First-principles data

* α-Al2O3 in R-3c, No. 167, Au_i center, charge 0, spin 1/2, about C1 symmetry, nucleus: O with 4 Al at 1.84 to 2.10 Å, 2.68 Å from the atom with the most spin: r²SCAN on HSE06 geometries (remark: this charge is never the stable one; in a test radical the isotropic part was over 25% off the all-electron value) isotropic hyperfine interaction with the oxygen-17 nucleus -46.1 MHz, A_dip(¹⁷O) (A∥ = A_iso + 2A_dip) -3.86 MHz
* baddeleyite-type HfO2, Y_Hf-Sc_Hf pair, charge -1, spin 1/2, about C1 symmetry, nucleus: O with 1 Sc at 2.15 Å and 2 Hf at 2.17 to 2.22 Å, with the most spin: r²SCAN on HSE06 geometries (remark: this charge is never the stable one; in a test radical the isotropic part was over 25% off the all-electron value) isotropic hyperfine interaction with the oxygen-17 nucleus -78.9 MHz, A_dip(¹⁷O) (A∥ = A_iso + 2A_dip) -101 MHz